Simulation summary

Crystal & Space group & System & Method & Result \\
\hline
CaLa$_{2}$SnN & P2/m, No. 10 & As dopant on a Sn site ($\mathrm{As_{Sn}}$), 1 in 6 & DFT-r2SCAN & density of states within about 0.4 eV of the Fermi level 0.494 states/eV per atom \\
MnCrIr$_{6}$ & P$\bar{6}$m2, No. 187 & - & SevenNet-0 (machine-learned potential) & formation energy -0.2 eV per atom \\